First-principles data

compound, case, functional, remark, quadrupole coupling C_Q of ¹⁷O [MHz]
amorphous InGaZnO₄ generated with a cooling rate of 3 K/ps, "O atom (bonded to 1 In, 2 Ga and 1 Zn; 2.64 Å from the defect) at an O vacancy holding one H (charge -1; as H on metal; the missing O was bonded to 2 Ga and 2 Zn; nearest metals Zn at 1.3 Å, Zn at 1.6 Å, Ga at 2.3 Å, In at 2.8 Å and Ga at 3.2 Å)", LAK on r2SCAN geometries, "such values missed their lab check; a learned potential made the glass; it may ionize in a larger cell; metals trap two of the electrons, and in HSE06 such forms are almost never as stable as charge +1", 3.36